Calculated properties

When amorphous Si66Al23B11 oxynitride with 20% N is calculated with r2SCAN+rVV10 (remark: a learned potential made the glass), the gravimetric density is 2.554 g/cm^3, the tensile modulus is 104 GPa, the average cation coordination number is 3.94, the mean nearest-neighbour bond distance is 1.673 Å and the E_form is -2.50 eV/atom.
We ran r2SCAN+rVV10 on amorphous Sb16Te76Se8 (remark: a learned potential made the glass) and found that its gravimetric density is 5.808 g/cm^3, its tensile modulus is 20.2 GPa, its CN_avg is 2.49, its mean nearest-neighbour bond distance is 2.861 Å and its E_form is 0.0546 eV/atom.
We ran r2SCAN+rVV10 on a-(SiO2)0.562(MgO)0.315(Al2O3)0.124 (remark: a learned potential made the glass) and found that its gravimetric density is 2.731 g/cm^3, its tensile modulus is 92.1 GPa, its average cation coordination number is 4.31, its mean nearest-neighbour bond distance is 1.794 Å and its E_form is -3.02 eV/atom.
We ran r2SCAN+rVV10 on a-(ZrO2)0.521(HfO2)0.438(La2O3)0.042 (remark: a learned potential made the glass) and found that its gravimetric density is 7.221 g/cm^3, its tensile modulus is 132 GPa, its average cation coordination number is 6.55, its mean nearest-neighbour bond distance is 2.156 Å and its E_form is -3.70 eV/atom.
We ran r2SCAN+rVV10 on a-(SiO2)0.857(B2O3)0.086(Al2O3)0.057 (remark: a learned potential made the glass) and found that its gravimetric density is 2.194 g/cm^3, its tensile modulus is 58.8 GPa, its average cation coordination number is 3.86, its mean nearest-neighbour bond distance is 1.604 Å and its E_form is -2.90 eV/atom.
We ran r2SCAN+rVV10 on a-(ZnO)0.557(GeO2)0.309(WO3)0.103(Ga2O3)0.031 (remark: a learned potential made the glass) and found that its gravimetric density is 5.229 g/cm^3, its tensile modulus is 70.7 GPa, its average cation coordination number is 4.38, its mean nearest-neighbour bond distance is 1.902 Å and its E_form is -1.77 eV/atom.
We ran r2SCAN+rVV10 on a-(GeO2)0.464(TiO2)0.298(Nb2O5)0.105(HfO2)0.133 (remark: a learned potential made the glass) and found that its gravimetric density is 4.609 g/cm^3, its tensile modulus is 74.7 GPa, its average cation coordination number is 4.95, its mean nearest-neighbour bond distance is 1.889 Å and its E_form is -2.59 eV/atom.
When a-Si0.5La0.4Zr0.1O1.309N0.327 is calculated with r2SCAN+rVV10 (remark: a learned potential made the glass), the gravimetric density is 4.571 g/cm^3, the tensile modulus is 87.6 GPa, the average cation coordination number is 5.47, the mean nearest-neighbour bond distance is 2.171 Å and the E_form is -2.97 eV/atom.
When Ti64Zr21Si15 amorphous alloy is calculated with DFT-r2SCAN (remark: a learned potential made the glass), the gravimetric density is 5.002 g/cm^3, the CN_avg is 11.9, the mean nearest-neighbour bond distance is 2.930 Å and the E_form is -0.172 eV/atom.
When amorphous Fe86P14 is calculated with DFT-r2SCAN (remark: a learned potential made the glass), the gravimetric density is 7.259 g/cm^3, the CN_avg is 12.4, the mean nearest-neighbour bond distance is 2.569 Å and the E_form is -0.0423 eV/atom.
We ran r2SCAN+rVV10 on a-As40Te25Se35 (remark: a learned potential made the glass) and found that its gravimetric density is 4.847 g/cm^3, its tensile modulus is 16.4 GPa, its CN_avg is 2.44, its mean nearest-neighbour bond distance is 2.528 Å and its E_form is 0.0355 eV/atom.
We ran DFT-r2SCAN on Co44Fe44B12 amorphous alloy (remark: a learned potential made the glass) and found that its gravimetric density is 7.995 g/cm^3, its CN_avg is 12.4, its mean nearest-neighbour bond distance is 2.487 Å and its E_form is 0.0413 eV/atom.
When amorphous Zr69Ca19B7P5 is calculated with DFT-r2SCAN (remark: a learned potential made the glass), the gravimetric density is 4.962 g/cm^3, the CN_avg is 11.9, the mean nearest-neighbour bond distance is 3.226 Å and the E_form is -0.00202 eV/atom.
When a-Si0.74B0.26O0.955N0.61 is calculated with r2SCAN+rVV10 (remark: a learned potential made the glass), the gravimetric density is 2.451 g/cm^3, the tensile modulus is 115 GPa, the average cation coordination number is 3.74, the mean nearest-neighbour bond distance is 1.624 Å and the E_form is -2.03 eV/atom.
When a-(SiO2)0.675(Li2O)0.219(B2O3)0.106 is calculated with r2SCAN+rVV10 (remark: a learned potential made the glass), the gravimetric density is 2.222 g/cm^3, the tensile modulus is 56.2 GPa, the average cation coordination number is 3.76, the mean nearest-neighbour bond distance is 1.707 Å and the E_form is -2.78 eV/atom.
When a-Ge29As24S47 is calculated with a learned potential, the specific mass is 3.372 g/cm^3, the total atomic number density is 37.53 atoms/nm³ and the ⟨CN⟩ is 2.793.